DFT results

Compound; Method; Remark; d(ad–Mn), shortest, most stable site [angstrom]; Adsorption height at the most stable site, measured from the clean surface's topmost atom [angstrom]; Bader charge in the most favourable adsorption site [e]; abs(ms) of the adatom from Hirshfeld partitioning, lowest-energy adsorption site [μ_B]
single adatom of Ru on Ta(110) with one quarter of its top-layer sites taken by Mn; PBEsol; "the clean slab's structure differs between functionals; the added element's arrangement is assumed"; 2.29; 1.14; -0.93; 0.02